Simulation summary

Hg₂Mg₅Se₃Te₄ in R3m | PET-OMat-S+D3(BJ) (machine-learned potential) (remark: without LO-TO splitting) | highest zone-center phonon: 296 cm⁻¹
ZnSnPbSe₃ in P2₁/m | SevenNet-0 (machine-learned potential) (remark: without LO-TO splitting) | highest zone-center phonon: 171 cm⁻¹
Tl₂HCl in P4/mmm | DFT (r2SCAN) (remark: without LO-TO splitting) | highest zone-center phonon: 122 cm⁻¹
In₅Pt₂Nb₄ in P2/m | PET-MAD-S 1.6 (machine-learned potential) (remark: without LO-TO splitting) | highest zone-center phonon: 218 cm⁻¹
ordered AgTe₀.₅S₀.₅ in Cmc2₁ | MACE-MPA-0 (machine-learned potential) (remark: without LO-TO splitting) | highest zone-center phonon: 249 cm⁻¹
Nb₂LiNaSe₄ in P-3m1 | PET-OMat-S (machine-learned potential) (remark: without LO-TO splitting) | highest zone-center phonon: 314 cm⁻¹
BiBa₂I in P4/mmm | PET-OMat-S (machine-learned potential) (remark: without LO-TO splitting) | highest zone-center phonon: 98 cm⁻¹
MoTa₅ in Cmmm | EAM (force field) (remark: without LO-TO splitting) | highest zone-center phonon: 194 cm⁻¹
Au₃Ni₄Co in Cmmm | EAM (force field) (remark: without LO-TO splitting) | highest zone-center phonon: 226 cm⁻¹
COSe in R3m, (10-10) plane strained biaxially by +1.5% | DFT (LDA) (remark: without LO-TO splitting) | highest zone-center phonon: 1985 cm⁻¹
Ni4In5 in I4/mmm | MACE-MPA-0 (machine-learned potential) (remark: without LO-TO splitting) | highest zone-center phonon: 182 cm⁻¹
Cu₃AgPd₂ in Fddd | DFT-PBEsol (remark: without LO-TO splitting) | highest zone-center phonon: 234 cm⁻¹
RhPrSi in P4/nmm | PET-OMat-S (machine-learned potential) (remark: without LO-TO splitting) | highest zone-center phonon: 321 cm⁻¹
RbMnVF6 in P312 | MACE-MPA-0 (machine-learned potential) (remark: without LO-TO splitting) | highest zone-center phonon: 481 cm⁻¹
Al₂CoTi₂ in R3m | EAM (force field) (remark: without LO-TO splitting) | highest zone-center phonon: 287 cm⁻¹
LiScPb2O6 in R3 | MACE-MPA-0 (machine-learned potential) (remark: without LO-TO splitting) | highest zone-center phonon: 599 cm⁻¹